Simulation summary

Formula & Symmetry & System & Method & Isomer shift (IS) at the Sb site relative to InSb [mm/s] & Sb quadrupole coupling constant [mm/s] & Electric field gradient (EFG) V$_{zz}$ at antimony nuclei [×10²¹ V/m²] & Asymmetry parameter η of the Sb EFG tensor \\
\hline
Sc$_2$SbTe & R-3m & Mössbauer hyperfine parameters of 121Sb & r2SCAN+rVV10 & 1.58 & -0.19 & 0.44 & 0.00 \\
K$_3$Sb$_2$(NO$_3$)$_2$F$_7$ & C2/m & Mössbauer hyperfine parameters of 121Sb & DFT (r2SCAN) & -5.93 & 15.86 & -36.2 & 0.12 \\
Sr$_2$Ti$_2$Sb$_2$OF$_2$ & I4/mmm & Mössbauer hyperfine parameters of 121Sb & DFT (r2SCAN) & 1.19 & 3.06 & -6.99 & 0.38 \\
Ti$_4$Ni$_{15}$Sb & P4/mmm & Mössbauer hyperfine parameters of 121Sb & DFT (r2SCAN) & 3.11 & -1.81 & 4.14 & 0.00 \\
LaAuSbS & R-3m & Mössbauer hyperfine parameters of 121Sb & r2SCAN+rVV10 & -0.48 & -7.70 & 17.6 & 0.00 \\
Pt2Sb & Cmc21 & 121Sb Mössbauer spectrum & DFT (r2SCAN) & 0.14 & 1.01 & 2.31 & 0.98 \\
La$_2$SbTe & P4/mmm & Mössbauer hyperfine parameters of 121Sb & r2SCAN+rVV10 & 1.14 & -0.50 & 1.14 & 0.00 \\
Sr$_2$FeSbO$_6$ & P-1 & Mössbauer hyperfine parameters of 121Sb & DFT (r2SCAN) & 8.13 & -0.25 & 0.57 & 0.36 \\
CaLaAu$_2$Sb$_2$ & P6$_3$/mmc & Mössbauer hyperfine parameters of 121Sb & r2SCAN+rVV10 & 1.32 & 7.08 & -16.2 & 0.00 \\
Ti6Sb2P & P-62m & 121Sb Mössbauer spectrum & DFT (r2SCAN) & 2.20 & -1.75 & 3.99 & 0.00 \\
CsSbTeO$_6$ & Imma & Mössbauer hyperfine parameters of 121Sb & DFT (r2SCAN) & 8.87 & 3.97 & -9.07 & 0.36 \\
PtSbS$_4$ & C2/m & Mössbauer hyperfine parameters of 121Sb & r2SCAN+rVV10 & -3.60 & -2.95 & 6.72 & 0.47 \\